* 2H delafossite AgAlO$_2$: WC calculated smallest direct gap 2.481 eV